Formula & Case & Functional & Remark & Surface energy (mean of both faces, relative to the crystal and free HCl at 0 K) [J/m2] & Energy relative to the bulk monoclinic (P21/c) phase and free HCl at 0 K [meV per cation] & Energy of the crystal that it was cut from relative to the bulk monoclinic (P21/c) phase [meV per cation] & Energy change from the bare film (per HCl taken up, negative if favorable) [eV] \\
\hline
free-standing Hf0.5Zr0.5O2 slab (parent phase: monoclinic P21/c, orientation: (110), cation layers: 8) & layered Hf/Zr ordering, 3 adsorbed HCl per face, 38 Å² surface cell & PBEsol on r2SCAN+rVV10 geometries & not checked against measurements & -0.3 & -83.7 & 0.1 & -1.376 \\